First-principles data

With HSE06 hybrid DFT, we obtain for Cr at the Ti position (CrTi) in rutile titanium dioxide (P4₂/mnm) (charge -1, spin 3/2, about D2h symmetry) a total chromium spin population of 2.82 electrons, a total oxygen spin population of 0.10 electrons and a total titanium spin population of 0.09 electrons.
Calculations on Cr at the Sn position (CrSn) in rutile tin dioxide (charge -1, spin 3/2, about D2h symmetry) with HSE06 hybrid DFT yield a total chromium spin population of 2.88 electrons, a total oxygen spin population of 0.10 electrons and a total tin spin population of 0.02 electrons.